Calculated properties

compound, symmetry, case, method, remark, E_surf [J m-2]
Rh5Bi8(211) surface, #12, -, r2SCAN+rVV10, -, 0.85
Ta7WSi16(10-10) surface, #152, -, DFT (PBEsol), -, 2.53
LuCuSe2, Pnma, (101) surface, r2SCAN meta-GGA, -, 0.43
K2C2O4·H2O(001) surface, #15, -, r2SCAN meta-GGA, -, 0.26
YPtAs(11-28) surface, #194, -, r2SCAN meta-GGA, -, 1.11
CsInO2(101) surface, #122, "same orientation, cut at a different position", r2SCAN meta-GGA, -, 0.76
lead pyroarsenate (Pb2As2O7), #12, (110) face, r2SCAN meta-GGA, -, 0.41
Pd5Ge3(22-1) surface, #15, -, r2SCAN meta-GGA, -, 1.03
Ca3Mg2Te5(10-12) surface, #194, -, r2SCAN+rVV10, -, 0.71
AgBi2CuCl8(010) surface, #13, -, r2SCAN meta-GGA, -, 0.13
Nb15VMn15Be(0001) surface, #160, non-spin-polarized, r2SCAN meta-GGA, -, 3.01
GdY16ScGa6O36(11-1) surface, #8, -, r2SCAN meta-GGA, -, 1.14
TmNb3MoS8(0001) surface, #194, -, r2SCAN meta-GGA, may be polar, 0.98
brannerite-type cobalt metavanadate(111) surface, -, -, r2SCAN+U+rVV10, -, 0.96
NaThPd6(211) surface, #123, -, r2SCAN meta-GGA, -, 1.38
FeCoNi2(111) surface, #123, -, r2SCAN meta-GGA, -, 2.38
KTiO(OH)3(210) surface, #198, -, r2SCAN meta-GGA, -, 0.28
LiAuIn2(311) surface, #225, -, r2SCAN+rVV10, perhaps lowered by a distortion, 0.51
Nd5NiBi2(201) surface, #55, -, r2SCAN meta-GGA, -, 0.80
BaHf12P15(0001) surface, #189, -, r2SCAN meta-GGA, -, 0.46
half-Heusler PrNiBi(310) surface, -, non-spin-polarized, r2SCAN+rVV10, -, 1.32
hafnium ditelluride (HfTe2), #186, (0001) face, r2SCAN+rVV10, -, 0.16
Cs4Cu2Mg2Ga2Se5S3(110) surface, #5, -, r2SCAN meta-GGA, may be polar, 0.35
lanthanum beryllate (La2Be2O5), #15, (100) face, r2SCAN meta-GGA, -, 1.14